Crystal	Symmetry	System	Functional	Remark	Substitutional energy [eV]
RuAsO4	#109	N_O defect (next to 2 As and 1 Ru), substitution level 1/16	HSE	doubtful: it includes the strain energy of another functional's geometry	2.65
W3MoSe7Te	#6	Cl_Se defect (site 5 of 7), substitution level 1/28	rVV10	-	0.83